- clean Si(100) surface in the p(2×2) buckled-dimer reconstruction, etch step CF4(g) → CF3 (on 1 Si) + F (on 1 Si) (CF4 breaking its C-F bond), 1.18 nm² cell: HSE06-D3(BJ)//r2SCAN+rVV10 (remark: not checked against measurements) initial-state adsorption energy E_ads (negative values indicate binding) -0.16 eV, energy of the product relative to the separated reactants -2.78 eV
- α-cristobalite SiO2(101) with 4.9 single Si-OH groups per nm², reaction O-H* + BBr3 → O-BBr2* + HBr (first ligand exchange), 1.63 nm² cell: r2SCAN+rVV10 (remark: not checked against measurements) binding energy before reaction (negative if bound) -0.81 eV, energy change on going from the separated reactants to the separated products -0.73 eV, reaction energy for the lowest-energy site found, between separated reactants and separated products -0.80 eV, E_rxn with the gaseous product still adsorbed, relative to the separated reactants -1.15 eV, energy needed to release the adsorbed product into the gas phase 0.42 eV